First-principles data

Q: What does r²SCAN give for Ga3AsBi2 (No. 119) (remark: without LO-TO splitting)?
A: The highest optical phonon frequency at Γ is 227 cm^-1.